DFT results

compound	space group	system	method	remark	result
Y2MnFe3Al4C2	Fmmm, orthorhombic	-	PBEsol+DMFT	-	largest lasting moment of a d shell in the paramagnet 0.579 μB; largest instantaneous moment of a d shell 1.947 μB; mass enhancement of the quasiparticles 1.422
Ga3AlPAs3	P3m1	-	HSE06 hybrid DFT	without LO-TO splitting	highest zone-center phonon 386 cm⁻¹
YTi2N3	I4/mmm, tetragonal	at 6 GPa	GGA-PBEsol	-	lowest optical phonon at the zone centre (negative if imaginary) 197.4 cm⁻¹
Nb4Ni	Fmmm, orthorhombic	-	SevenNet-l3i5 (machine-learned potential)	doubtful: it relaxed to a cell whose proportions differ from the given one's by over 8%	volume 16.9 Å³ per atom